Simulation summary

Tl5I2Cl3 (C2/m, #12)
functional: r2SCAN+rVV10
electron effective mass: 0.34 m_e

Cu3IrSc4 (R-3m, #166)
functional: DFT-r2SCAN
shear modulus: 45.9 GPa
Young's modulus: 121 GPa
Poisson ratio: 0.32
density: 6.93 g/cm³
hydrostatic bulk modulus: 112 GPa
universal anisotropy index: 0.14

Pb3SnI2Br6 (C2/m)
functional: r2SCAN+rVV10
nearest neighbours (Sn–Br): 2.98 Å
nearest neighbours (Pb–Br): 3.03 Å
nearest neighbours (Pb–I): 3.18 Å

UYSe4 (C2/m, #12)
functional: r2SCAN+rVV10
electron mass (along b): 4.0 m_e
electron mass (at 10° from c): 9.4 m_e
electron mass (at 10° from the normal to the bc plane): 22 m_e

Rh4PtGa5 (P4/mmm)
functional: DFT-r2SCAN
formation energy: -0.7 eV/atom

SnFeLa4 (P-1, #2)
functional: DFT-r2SCAN
magnetic moment: 0.0 μB/atom

Ba8Mn8O23 (Amm2)
functional: r2SCAN+U
gap slope with pressure: 9.4 meV/GPa
calculated gap slope with log volume: -0.93 eV
log moment slope with log volume: 0.31
hydrostatic bulk modulus: 99.1 GPa

C17H11Cl6NO4 (P-1, #2)
functional: r2SCAN+rVV10
formation energy: -0.2 eV/atom

HgCa3Cl8 (R-3m, #166)
functional: r2SCAN+rVV10
hole mass (in the ab plane): 2.8 m_e
hole mass (along c): 1.7 m_e

HgAu2Ba2H6 (C2/m, #12)
functional: DFT-r2SCAN
electron effective mass: 0.48 m_e

V3ScB8 (P6/mmm, #191)
functional: DFT-r2SCAN
unscreened plasma energy of free electrons: 4.35 eV
least unscreened plasma energy over polarisations: 3.60 eV
lowest plasmon: 23.38 eV
plasmonic quality −ε1/ε2 at 633 nm: 0.01
sunlight absorbed by an opaque piece: 40 %
daylight through a 10 nm film: 22 %

Sc6IrTe2 (P-62m)
functional: DFT-r2SCAN
site moments (Ir): 0.04 μB

potassium metathioborate (R-3c, #167)
functional: DFT-HSE06
calculated least direct gap: 3.76 eV
calculated band gap with spin-orbit coupling: 3.76 eV

K8CmO6 (R-3, #148)
functional: DFT-r2SCAN
site moments (Cm): 5.95 μB
site moments (O): -0.07 μB

Ru3VSi (Cmcm, #63)
functional: DFT-r2SCAN
interband ε2 (0.5 eV): 34
interband ε2 (0.75 eV): 43
interband ε2 (1 eV): 38
interband ε2 (1.25 eV): 35
interband ε2 (1.5 eV): 40
interband ε2 (2 eV): 37

WNbCu6Te8 (P-4m2, #115)
functional: r2SCAN+rVV10
nearest neighbours (Cu–Te): 2.57 Å
nearest neighbours (W–Te): 2.62 Å
nearest neighbours (Nb–Te): 2.66 Å